Formula; Symmetry; Case; Functional; Surface energy per unit area [J m-2]
L12 VIr3; -; (110) surface plane, outermost layer a half layer of Ir, subsurface VIr; r2SCAN meta-GGA; 3.30
cubic nickelous oxide; -; (110) surface plane, outermost layer NiO, subsurface NiO; r2SCAN+U; 2.26
LaNiB3O7; Cmme; (221) surface plane, outermost layer 2 O, subsurface B; r2SCAN+U; 1.02
Ca2PdGe3; P6/mmm; (10-10) surface plane, outermost layer a half layer of Ca, subsurface PdGe; r2SCAN meta-GGA; 1.26
K2Hg7; P-3m1; (0001) surface plane, outermost layer a half layer of Hg, subsurface K; r2SCAN meta-GGA; 0.25
strontium cobalt tungstate (Sr2CoWO6); P-1; (01-2) surface plane, outermost layer O, subsurface O; r2SCAN+U; 1.10
hexagonal NiSe; P63/mmc; (10-10) surface, ending in Se over 2 Ni; r2SCAN meta-GGA; 0.73
Ca3AlP3; Pnma; (100) surface plane, outermost layer P, subsurface Ca; r2SCAN meta-GGA; 0.59
vacancy-ordered double perovskite cesium hexabromotellurate(IV); -; (331) surface plane, outermost layer 2 Br (out of CsBr3), subsurface CsBr (out of CsBr3) and Te; r2SCAN+rVV10; 0.19
ErRh2Si2; I4/mmm; (001) surface plane, outermost layer a half layer of Er, subsurface Si; r2SCAN meta-GGA; 1.79
Ba4FeTaO8; Cmmm; (041) surface, ending in BaO over half a plane of Fe and 2 O; r2SCAN+U; 0.88
Ba2VS4; P2_1/m; (010) surface plane, outermost layer a half layer of S, subsurface Ba2VS2 and 2 S; r2SCAN+rVV10; 0.46